First-principles data

tetragonal Cl<sub>2</sub>FNa (P4/mmm) by DFT (LDA) -> V/N 18.5 Å³ per atom
rhombohedral Hg<sub>2</sub>Mg<sub>3</sub>Te<sub>5</sub> (R3m) by r2SCAN+SOC -> electron effective mass 0.08 m_0
tetragonal AgCuTi<sub>4</sub> (P4/mmm) by DFT-HSE06 -> lowest ω<sub>opt</sub>(Γ) (< 0 if imaginary) 96.39 cm-1
rhombohedral Bi<sub>3</sub>Ca<sub>2</sub>Pt (R32) by DFT-PBEsol -> ΔH<sub>f</sub> -0.45 eV atom⁻¹
tetragonal Br<sub>4</sub>CsH<sub>2</sub>K (I422) by r2SCAN+SOC -> V/N 31.9 Å³ per atom
hexagonal Al<sub>2</sub>CuPt (P-6m2) by SOGGA11 -> V/N 14.9 Å³ per atom
hexagonal C<sub>2</sub>InNb<sub>4</sub>Zn (P-6m2) by MACE-MPA-0 (machine-learned potential) -> Hill-averaged shear modulus G<sub>H</sub> 76.27 GPa, Young's modulus E in the Hill approximation 196.3 GPa, elastic modulus C<sub>11</sub> 257.6 GPa, elastic modulus C<sub>12</sub> 108.4 GPa, elastic modulus C<sub>13</sub> 104.9 GPa, elastic modulus C<sub>33</sub> 234.8 GPa
trigonal LaO<sub>3</sub>Y (P3m1), (0001)-plane biaxial strain: -2.25% by DFT-r2SCAN -> calculated minimum direct energy gap 4.984 eV
Cu2B2STe2Se (C2) by DFT-r2SCAN -> V/N 18.4 Å³ per atom
trigonal C<sub>4</sub>HfSiTi<sub>2</sub> (P3m1), (0001)-plane biaxial strain: +1.6% by DD-RSH-CAM -> calculated minimum direct energy gap 1.506 eV
tetragonal Ga<sub>6</sub>InP<sub>7</sub> (I-4m2), fixed InGa<sub>6</sub>As<sub>7</sub> cell by DFT-HSE06 -> calculated band gap E<sub>g</sub> 1.54 eV
orthorhombic Ag<sub>4</sub>BaGe<sub>2</sub>Si<sub>2</sub>Sr (Amm2), (001)-plane biaxial strain: +3% by SevenNet-l3i5 (machine-learned potential) (remark: without LO-TO splitting) -> highest-frequency Γ mode without LO–TO splitting 321 cm-1
SrZrPd2 (P4/mmm) by PBEsol+SOC (remark: doubtful) -> avg. Fermi velocity v<sub>F</sub> 3.928 10⁵ m/s
tetragonal Ag<sub>4</sub>BrCl<sub>3</sub> (I-42m), +1.5% strain along [001], no Poisson relaxation by MACE-MPA-0 (machine-learned potential) -> E<sub>strained</sub> − E<sub>unstrained</sub> 0.657 meV atom⁻¹, uniaxial stress (tension positive) 0.483 GPa
tetragonal Cd<sub>3</sub>Rh<sub>4</sub>Ti (P4/mmm) by r2SCAN+D3(BJ)-ATM -> V/N 15.6 Å³ per atom
orthorhombic Au<sub>2</sub>SSe<sub>3</sub>Tl<sub>2</sub> (Amm2), +2.4% [010] uniaxial strain by MACE-MPA-0 (machine-learned potential) -> V/N 29.8 Å³ per atom
monoclinic H<sub>4</sub>S<sub>3</sub>SeSr<sub>2</sub> (Cm) by HSE06+D3(BJ) -> calculated band gap E<sub>g</sub> 4.16 eV
monoclinic Cu<sub>8</sub>NiRh (P2/m) by SevenNet-l3i5 (machine-learned potential) -> ΔH<sub>f</sub> 0.01 eV atom⁻¹
tetragonal Hg<sub>3</sub>Se<sub>4</sub>Zn (I-42m) by DFT-PBEsol -> bulk modulus B 55 GPa
tetragonal AlIn<sub>3</sub>P<sub>4</sub> (I-42m), (100)-plane biaxial strain: -2.4% by DFT-r2SCAN -> cell parameter along the c axis 11.29 Å, density ρ 4.335 g/cm^3, average nearest-neighbor distance 2.426 Å, d<sub>min</sub>(In–first shell) 2.528 Å, maximum first-shell In–neighbour separation r<sub>max</sub> 2.547 Å, strain perpendicular to the (100) plane 2.495 %
monoclinic Cu<sub>2</sub>S<sub>2</sub>SeSnTeZn (Cm) by DFT-HSE06 -> calculated band gap E<sub>g</sub> 0.75 eV
tetragonal Au<sub>2</sub>HfSr (P4/mmm), fixed SrHfPd<sub>2</sub> cell by DFT-HSE06 -> density of states N(E) averaged over approximately E<sub>F</sub> ± 0.2 eV 0.522 states/eV per atom
tetragonal MnPd<sub>5</sub> (P4/mmm) by DFT-PBEsol (remark: not the ground state) -> net magnetization 0.66 Bohr magnetons per atom
LiSr2NS (P4/mmm) by DFT-HSE06 -> calculated band gap E<sub>g</sub> 1.20 eV